Computed values

[rev-vdW-DF2] monoclinic PbS2O8 (C2/m, No. 12) (remark: doubtful): harmonic mean of the directional hole effective masses = 4.980 m0
[PBEsol] K4NiPdS4 (C2/m) (remark: doubtful): harmonic mean of the directional hole effective masses = 2.686 m0
[AM05] InGaP2 (P3m1), +0.75% biaxial strain in the (0001) plane: harmonic mean of the directional hole effective masses = 0.184 m0
[r2SCAN+SOC] orthorhombic BaSrHfS4 (Cmmm, No. 65), +1% biaxial strain in the (001) plane (remark: doubtful): harmonic mean of the directional hole effective masses = 0.903 m0
[r2SCAN] tetragonal PbLa2Nb2O9 (I4/mmm, No. 139), on the lattice of BaLa2Nb2O9: harmonic mean of the directional hole effective masses = 1.095 m0
[GFN1-xTB (tight binding)] rhombohedral HfSi4C5 (R3m, No. 160) (remark: doubtful): harmonic mean of the directional hole effective masses = 1.945 m0
[r2SCAN] monoclinic ordered InBr0.8I0.2 (C2/m, No. 12), +1.2% shear strain between [001] and [010] (remark: doubtful): harmonic mean of the directional hole effective masses = 0.304 m0
[rev-vdW-DF2] tetragonal carbon dioxide (P42/mnm, No. 136) (remark: doubtful): harmonic mean of the directional hole effective masses = 3.348 m0
[PBEsol] TlSbF8 (Amm2) (remark: doubtful): harmonic mean of the directional hole effective masses = 2.604 m0
[mBJ] tetragonal Be4MgTe5 (I-4m2, No. 119): harmonic mean of the directional hole effective masses = 0.468 m0, median energy of optical excitations = 5.681 eV
[PBEsol+D3] triclinic C3H3N7S3 (P-1, No. 2), at 1.5 GPa (remark: doubtful): harmonic mean of the directional hole effective masses = 4.934 m0
[PBEsol] Au4AlGa3Te8 (P1): harmonic mean of the directional hole effective masses = 0.280 m0
[r2SCAN+rVV10] antiferroelectric lead zirconium oxide (remark: doubtful): harmonic mean of the directional hole effective masses = 0.698 m0
[LAK] rhombohedral SrLa2TiO6 (R-3, No. 148): harmonic mean of the directional hole effective masses = 1.641 m0
[HISS] monoclinic Ge2H12B2N2 (P21/c, No. 14) (remark: doubtful): harmonic mean of the directional hole effective masses = 2.439 m0
[r2SCAN] tetragonal K2SeCl4I2 (I4/mmm, No. 139): harmonic mean of the directional hole effective masses = 1.078 m0
[PBEsol] trigonal Cd3Mg3S2Se4 (P3m1, No. 156), -3% uniaxial strain along [11-20], other dimensions held: harmonic mean of the directional hole effective masses = 0.435 m0, elastic strain energy = 6.031 meV atom⁻¹, applied uniaxial stress (σ > 0 for tension) = -2.345 GPa
[WC] tetragonal Mg2CdHgTe4 (I-4, No. 82), +1.5% biaxial strain in the (001) plane: harmonic mean of the directional hole effective masses = 0.257 m0
[HSE06+D3(BJ)] cubic Ge3Cl8 (F-43c, No. 219) (remark: doubtful): harmonic mean of the directional hole effective masses = 5.085 m0
[HSE06] rhombohedral Cd2HfTiO6 (R3, No. 146), +3% uniaxial strain along [0001], other dimensions held (remark: doubtful): harmonic mean of the directional hole effective masses = 1.707 m0
[PBEsol] rhombohedral Na3LaCl6 (R3, No. 146) (remark: doubtful): harmonic mean of the directional hole effective masses = 4.706 m0
[LDA] monoclinic barium metastannate (P21/m, No. 11) (remark: doubtful): harmonic mean of the directional hole effective masses = 7.861 m0
[PBEsol] tetragonal PbGeSi4N8 (I-4, No. 82), +4.5% shear strain between [100] and [001] (remark: doubtful): harmonic mean of the directional hole effective masses = 1.371 m0
[r2SCAN] tetragonal Na2InAlTe4 (I-4, No. 82): harmonic mean of the directional hole effective masses = 0.513 m0, VRH shear modulus G = 7.10 GPa, VRH Young's modulus = 19.27 GPa, elastic stiffness constant C11 = 42.60 GPa, elastic stiffness constant C12 = 19.60 GPa
[r2SCAN+D3(BJ)-ATM] monoclinic C3H4I2O2 (P21/c, No. 14): harmonic mean of the directional hole effective masses = 2.285 m0
[GLLB-SC] beta-CuCNS (P63mc, No. 186): harmonic mean of the directional hole effective masses = 0.734 m0
[r2SCAN] wurtzite AlN (P63mc), +3.38% shear strain between [11-20] and [1-100]: harmonic mean of the directional hole effective masses = 0.716 m0, elastic strain energy = 5.011 meV atom⁻¹, shearing stress (τ) = 4.563 GPa
[OFR2] Cd4MgSTe4 (R3m): harmonic mean of the directional hole effective masses = 0.260 m0
[LAK] orthorhombic aluminum(II) oxide (Imm2, No. 44): harmonic mean of the directional hole effective masses = 1.423 m0
[r2SCAN+rVV10] monoclinic SnAsS3 (C2/m, No. 12): harmonic mean of the directional hole effective masses = 0.665 m0, median energy of optical excitations = 4.105 eV
[TASK] rhombohedral SrLu2HfO6 (R-3, No. 148): harmonic mean of the directional hole effective masses = 3.434 m0
[r2SCAN+D4] triclinic C2H8ClN5O (P-1, No. 2), -3% uniaxial strain along [001]: harmonic mean of the directional hole effective masses = 4.162 m0, elastic strain energy = 1.020 meV atom⁻¹, applied uniaxial stress (σ > 0 for tension) = -1.118 GPa